We ran ωB97X-D3(BJ) on gaseous FeF(CO)4⁻ (singlet, anion of: tetracarbonylfluoroiron) and found that its Fe–F distance is 1.969 angstrom, its distance from the Fe centre to the nearest ligand C atom is 1.753 angstrom, its max. central atom-ligand distance d(Fe-C) is 1.802 angstrom, its smallest C–Fe–C bond angle is 94 deg, its largest C–Fe–C bond angle is 120 deg and its minimum bond angle θ(C–Fe–F) is 86 deg.
We ran LAK on r2SCAN geometries on an O atom (bonded to 4 In; 3.65 Å from the defect) (the higher in coupling of 2 such) at an O vacancy (charge +2; the missing O was bonded to 3 In; nearest metals In at 2.2 Å, In at 2.6 Å, In at 2.7 Å, In at 3.4 Å and In at 3.7 Å) in amorphous In₂O₃ (remark: such values missed their lab check; a learned potential made the glass; includes a lasting rearrangement of the glass) and found that its nuclear quadrupole coupling constant C_Q of ¹⁷O is -2.32 MHz.
We ran DFT-HSE06 on S replacing O (SO) in monoclinic ZnGaInO₄ in P2/m (ordered-cation model, ground-state structure for each q) (remark: not checked against measurements) and found that its lowest eigenvalue of the elastic dipole tensor in charge state 0 (positive for lattice expansion) is 12.0 eV, its intermediate eigenvalue of the elastic dipole tensor in charge state 0 (positive for lattice expansion) is 12.5 eV and its largest principal value of the elastic dipole tensor in charge state 0 (positive for lattice expansion) is 18.3 eV.
When an O atom (bonded to 2 Ga and 1 Zn; 3.30 Å from the defect) at an O vacancy holding two H (charge +2; as one H on metal and a hydroxyl; the missing O was bonded to 1 Ga and 3 Zn; nearest metals Ga at 1.7 Å, Zn at 2.1 Å, Zn at 2.2 Å, Zn at 2.7 Å and Ga at 3.0 Å) in amorphous oxide with a metal composition of In:Ga:Zn = 1:3:2 is calculated with DFT-r2SCAN (remark: such values missed their lab check; a learned potential made the glass; includes a lasting rearrangement of the glass), the nuclear quadrupole coupling constant C_Q of ¹⁷O is 5.07 MHz and the EFG asymmetry parameter η is 0.45.
When the aqueous cleavage of the Ga-O bond of Ga(OH)2(H2O)-OGa(OH)2(H2O) (a cluster model of Ga2O3) by water (3 further explicit waters, in pure water, hydrolysis) is calculated with r2SCAN-D4/SMD//B3LYP-D4 (remark: this method missed its lab check; includes the metal's uptake of water; the metal may hold too few waters; forms with a further bridge, which can be much lower, were left out), the free energy of the pre-reaction complex with respect to the isolated reactants at 25 °C is -17.0 kJ/mol, the ΔG‡ (Ga–O cleavage, 25 °C, vs. separated reactants) is 14.0 kJ/mol and the ΔG of the product complex vs. separated reactants (25 °C) is -10.5 kJ/mol.
When CH₃CHCH* → CH₃CCH* + H* on Rh(111) is calculated with harmonic transition-state theory on rev-vdW-DF2 (remark: this method missed its lab check on barriers), the log₁₀ of the forward rate constant k_f (s⁻¹) at 200 °C is 11.3, the log₁₀ of the forward rate constant k_f (s⁻¹) at 300 °C is 11.6, the log₁₀ of the forward rate constant k_f (s⁻¹) at 400 °C is 11.8 and the log10(k_rev/s⁻¹) at 300 °C, per site at unit coverages is 6.7.
When O₃ adsorbed on a free-standing hexagonal BN monolayer (molecular adsorbate, areal density 0.74 nm⁻²) is calculated with HSE06-D3//r2SCAN+rVV10 (remark: not checked against measurements), the E_slab+ads − E_slab − E_ads,free is -0.12 eV.
We ran ωB97M-V//r2SCAN+rVV10 on the reaction Ga* + B(CH3)3(g) → [1 B in Ga's place]* + Ga(CH3)3(g) at a top Ga atom (originally bonded to 3 O) on clean (010) facet of β-Ga₂O₃ (in-plane supercell area: 1.37 nm2) (remark: not checked against measurements; the surface is metastable, as it has a lower form) and found that its ΔE of the conversion reaction is -1.07 eV.
When polar orthorhombic HfO₂ whose cation sites are 6.25% La and 3.12% Si, with 1.56% of the O sites vacant to compensate (0 GPa, Hf₂₉La₂SiO₆₃ quasirandom supercell, single configuration) is calculated with DFT (LDA) (remark: not checked against measurements; a more distorted form of the stress-free polar phase is lower), the lattice constant a is 5.212 angstrom, the b-axis lattice constant is 5.019 angstrom and the unit-cell dimension along the c axis is 5.042 angstrom.
When electron-impact ion-pair formation from gas-phase CHF₂Cl giving CHFCl⁺ and F⁻ is calculated with B2GP-PLYP-D3(BJ)//ωB97X-D3(BJ) (remark: not checked against measurements), the reaction threshold energy from thermochemistry at 0 K is 10.00 eV.
We ran harmonic transition-state theory on optB88-vdW//rev-vdW-DF2 on the reaction Ni(CH2CHCH)(Cp)* → Ni(Cp)* + CH2CHCH* on Ni/Si-terminated NiSi(111) (remark: the same calculation in rev-vdW-DF2 missed its lab check on barriers) and found that its log₁₀ of the forward rate constant k_f (s⁻¹) at 200 °C is 8.0, its log₁₀ of the forward rate constant k_f (s⁻¹) at 300 °C is 8.8, its log₁₀ of the forward rate constant k_f (s⁻¹) at 400 °C is 9.4 and its log10(k_rev/s⁻¹) at 300 °C, per site at unit coverages is 3.4.
When EtOH adsorbed on bare α-Al2O3(0001) (molecular adsorbate, areal density 0.73 nm⁻²) is calculated with r2SCAN+rVV10, the deformation energy of the substrate is 0.29 eV, the deformation energy of the adsorbate is 0.05 eV, the adsorbate-surface interaction energy E_int at the adsorbed geometry is -2.10 eV and the change in nonlocal dispersion energy on adsorption is -0.24 eV.
When a lone Mo ad-atom on Ru(0001) is calculated with r2SCAN+rVV10 (remark: this method missed its lab check on metal adatoms), the atomic adsorption energy with respect to the isolated atom (negative means binding) is -5.057 eV.
When the reaction AlMe2(OiPr) → AlMe2* + OiPr* (AlMe2(OiPr) = isopropoxodimethylaluminium) on pristine Cu(111) (0.88 nm² periodic slab model) is calculated with optB88-vdW//r2SCAN+rVV10 (remark: not checked against measurements), the reaction energy to the adsorbed products, relative to the separated reactants is -0.55 eV.
When gaseous Al2(dmae)2(Me)4 in the saturated vapor over solid Al2(dmae)2(Me)4 (molecular crystal, space group Pccn, 4 formula units per primitive cell, hypothetical packing copied from the In analogue) is calculated with PBE0-D4//rev-vdW-DF2 (remark: the same calculation in rev-vdW-DF2 missed its lab check on differences between like compounds; melting and decomposition are ignored; this method overstates metal-organics' vapor pressures, on average over tenfold), the equilibrium mole fraction at the temperature corresponding to a vapor pressure of 1 mmHg is 1.
When a surface O atom (bonded to 2 H and Hf; donating an H bond to Cl; 0.4 Å above the adsorbate-free surface's top heavy atom) beside intact adsorbed TaCl5 on hydroxylated monoclinic HfO2(-111), with 2.3 terminal OH and 2.3 bridging OH per nm² (coverage 0.76 per nm²) is calculated with PBEsol ΔSCF on r2SCAN+rVV10 geometries (remark: its lab check passed, but had no case like this; a bond of the surface opens), the O 1s XPS peak position on a binding-energy scale zeroed at the adsorbate-free surface's vacuum level and calibrated with one measured line is 538.72 eV and the binding energy offset of the oxygen 1s photoemission peak from the substrate's own peak is 3.38 eV.